First-principles data

## MgCuAs (space group Cmmm)
DFT-r2SCAN results
ρ_calc: 5.01 g/cm3
energy above the lowest-energy combination of other phases: 94 meV per atom
cohesion energy: 3.18 eV/atom
DOS at the Fermi level: 0.30 per eV per atom

## Y3Mn3Ga2Al (space group P-62m)
DFT-r2SCAN results
ρ_calc: 5.30 g/cm3
energy above the lowest-energy combination of other phases: 3 meV per atom
cohesion energy: 3.95 eV/atom
DOS at the Fermi level: 0.30 per eV per atom

## EuAu2P2 (space group I4/mmm)
DFT-r2SCAN results
ρ_calc: 10.39 g/cm3
energy above the lowest-energy combination of other phases: 185 meV per atom
cohesion energy: 3.67 eV/atom
DOS at the Fermi level: 0.39 per eV per atom

## antifluorite potassium polonide
r²SCAN+rVV10 results
ρ_calc: 3.34 g/cm3
energy above the lowest-energy combination of other phases: 5 meV per atom
cohesion energy: 2.49 eV/atom

## CaLa2NiO6 (space group P21/c)
DFT-PBE results
ρ_calc: 5.98 g/cm3
cohesion energy: 5.91 eV/atom

## Mn4CBr4 (space group I-4)
r²SCAN+rVV10 results
ρ_calc: 4.25 g/cm3
energy above the lowest-energy combination of other phases: 263 meV per atom
cohesion energy: 3.64 eV/atom

## Cs2HgSn2 (space group P-42m)
DFT-r2SCAN results
ρ_calc: 3.87 g/cm3
energy above the lowest-energy combination of other phases: 210 meV per atom
cohesion energy: 1.82 eV/atom
DOS at the Fermi level: 0.24 per eV per atom

## Li2BaAs2 (space group I4/mmm)
DFT-PBE results
ρ_calc: 4.49 g/cm3
energy above the lowest-energy combination of other phases: -24 meV per atom
cohesion energy: 3.09 eV/atom
DOS at the Fermi level: 0.04 per eV per atom